Simulation summary

orthorhombic Pb4SnSeTe2S2 in #44 by GGA-PBE -> average volume per atom 30.7 Å³/atom
monoclinic Bi4Sb2Te9 in #12, 2D slab, 1 layer by PBE+D3(BJ) -> ionisation energy 5.13 eV
RhO2 in P42/mnm, (001) surface, 7.7 Å film by r²SCAN (remark: doubtful: it includes the strain energy of another functional's geometry) -> specific surface energy 2.30 J m-2
In2AlGaSb4 in I-42m by PET-MAD-S 1.6+D3(BJ) (machine-learned potential) -> polycrystalline longitudinal sound velocity 3.802 km/s, transverse sound velocity vt of the polycrystalline aggregate 2.073 km/s, θD from elastic constants 218.0 K
cubic Al4Sb3As in #215 by r²SCAN+D3(BJ) -> hole effective mass (harmonic mean over directions) 0.209 m0, isotropic shear modulus μ (Hill approximation) 35.11 GPa, E_Hill 88.60 GPa, ω_max(Γ) of the simulation cell 363.2 1/cm, mixing enthalpy with respect to F-43m AlAs and F-43m AlSb 27.24 meV per atom, Poisson's ratio (Hill) 0.262
1T-SnSe2 in #164, 2D slab, 2 layers by r²SCAN+rVV10 -> conduction band minimum below the vacuum level 5.32 eV; vs measured: SnSe2 (P-3m1): electron affinity = 5.18 eV (n-type)
tetragonal Ge2Si in #139, 2D slab, 3 layers by LDA (VWN) (remark: doubtful) -> density of states within about 0.2 eV of the Fermi energy 0.395 states/eV per atom
monoclinic Si5Ge2Sn3 in #8 by r²SCAN (remark: doubtful: it includes the strain energy of another functional's geometry) -> ΔHf 0.12 eV/atom